DFT results

## bare tungsten(110), reaction AlEt3 → AlEt2* + Et* (AlEt3 = triethylaluminium), 1.13 nm² cell
RPBE//r2SCAN+rVV10 results
remark: r2SCAN+rVV10 missed its lab check on barriers; a lower path may exist; the saddle may be that of another motion
ETS relative to the separated reactants: -0.47 eV
largest on-path barrier, referenced to a local minimum along the path: 0.06 eV

## bare Ru(0001) as against amorphous Al2O3 with 7.2 × 10¹⁴ OH/cm², initial uptake of tricarbonyl(2,3-dimethylbutadiene)ruthenium with no inhibitor, precursor at 10 Pa
transition-state theory on rev-vdW-DF2//r2SCAN+rVV10 (no better than guessing on published processes) results
remark: this method missed its lab check on sticking probabilities; first steps on ideal surfaces, not a film's selectivity; one patch of a glass that a learned potential made; the limits are for a further step that takes 1 s or no time; the slab has a lower form; this approach missed its lab check on selectivity; uptake on Ru(0001) may be too high
lower limit of log_10[R_uptake(Ru(0001))/R_uptake(Al2O3)] at 150 °C: 11.4
lower limit of log_10[R_uptake(Ru(0001))/R_uptake(Al2O3)] at 250 °C: 10.3
lower limit of log_10[R_uptake(Ru(0001))/R_uptake(Al2O3)] at 350 °C: 9.5
log10(uptake rate on Ru(0001) / uptake rate on Al2O3) at 150 °C, upper limit: 15.8
log10(uptake rate on Ru(0001) / uptake rate on Al2O3) at 250 °C, upper limit: 13.8
log10(uptake rate on Ru(0001) / uptake rate on Al2O3) at 350 °C, upper limit: 12.5

## reaction Cu(OH)2(g) + e⁻ → Cu(OH)(g) + OH⁺(g) + 2e⁻
B2GP-PLYP-D3(BJ)//ωB97X-D3(BJ) results
remark: not checked against measurements; the double hybrid and the other functionals disagree
thermodynamic energy threshold E_thr at 0 K: 15.22 eV

## alpha-Al2O3 (R-3c), Br on O's site, net spin 2 μB at charge +3 and 1 μB at charge +2
HSE results
remark: one charge is never the lowest (negative U); the spin is unsure; such barriers missed their lab check, and real ones can be far lower
height of the crossing point above the initial-state minimum in the configuration coordinate diagram, hole capture at q = +2: 0.09 eV
nonradiative hole capture barrier in the Marcus approximation, charge state +2 before capture: 0.08 eV

## diamond-cubic Ge (No. 227), substitutional N (N_Ge), at the measured lattice, charge 0, spin 1/2, about C3v symmetry, nucleus: Ge with 1 N at 2.12 Å and 3 Ge at 2.49 to 2.50 Å, with the most spin, mean of 3 alike
r2SCAN on HSE06 geometries results
remark: probably depends on the cell's size; sensitive to the k-mesh
integrated spin magnetization in the atom's Voronoi volume: 0.086 electrons

## isolated Mn atom on a single MoS2 layer
HSE06//r2SCAN+rVV10 results
remark: the same calculation in r2SCAN+rVV10 missed its lab check on barriers; functionals disagree on its spin
Ed (hopping, easiest direction): 0.185 eV

## InGaZnO4 (No. 10), native Ga interstitial (Ga_i), Ga and Zn ordered in rows, charge +2, spin 1/2, about Cs symmetry, nucleus: O with 1 Zn at 2.04 Å and 3 In at 2.10 to 2.16 Å, 2.1 Å from the atom with the most spin, mean of 2 alike
DD-PBE0 on HSE06 geometries results
remark: this charge is never the stable one
¹⁷O Fermi contact term: -74.4 MHz
¹⁷O axial hyperfine parameter b with A∥ = a + 2b: -12.7 MHz
integrated spin magnetization in the atom's Voronoi volume: 0.081 electrons

## the reaction Ni(EtCp)2* → Ni(cyclo[C(CHCH3)CHCHCHCH])(EtCp)* + H* on Ni-terminated δ-Ni2Si(100) (axes b < a < c)
rev-vdW-DF2 results
C-H bond length in the transition state (breaking bond): 1.54 Å
rigid-slab imaginary frequency at the first-order saddle point, given as a positive number: 739 cm^-1
q_Bader(ads) at the TS: -0.02 e
zero-point energy correction to the forward activation energy: -0.12 eV